First-principles data

Crystal, Symmetry, Case, Method, Remark, "Initial-state O 1s binding-energy shift from the perfect crystal (one atom 2.1 Å from the defect's centre, the lower in value of 2 sorts there) [eV]", "Initial-state O 1s binding-energy shift from the perfect crystal (one atom 2.1 Å from the defect's centre, the higher in value of 2 sorts there) [eV]", Initial-state O 1s binding-energy shift from the perfect crystal (one atom 2.2 Å from the defect's centre) [eV], Initial-state O 1s binding-energy shift from the perfect crystal (mean over 2 atoms 2.4 Å from the defect's centre) [eV], Initial-state O 1s binding-energy shift from the perfect crystal (one atom 2.6 Å from the defect's centre) [eV], Initial-state O 1s binding-energy shift from the perfect crystal (one atom 2.8 Å from the defect's centre) [eV]
monoclinic HfO2, "P21/c, #14", "interstitial Ag, charge state +1", DFT-r2SCAN, such values missed their lab check, 0.57, 0.63, 0.47, 0.38, 0.31, 0.19